DFT (PBEsol) predicts that monoclinic CsAlSe₂ [C2/c] (remark: without LO-TO splitting) has a highest zone-center phonon frequency of 434 cm-1.